First-principles data

α-cristobalite SiO2(101) slab with single (Q3) silanols at a coverage of 4.9 nm⁻², C atom (in C6H17HfN2; bonded to 3 H and N; 3.9 Å above the adsorbate-free surface's top heavy atom) of the adsorbed product of the step O-Hf(NEtMe)3* + H2 → O-HfH(NEtMe)2* + HNEtMe (earlier: Hf(NEtMe)4 binds at O-H and loses NEtMe as HNEtMe), at a coverage of 0.61/nm² / HSE06 ΔSCF on r2SCAN+rVV10 geometries (remark: not checked against measurements; the product may have lower forms) / C 1s binding-energy shift relative to gas-phase Hf(NEtMe)4 (C bonded to 3 H and N), averaged over 4 atoms of this kind: -0.12 eV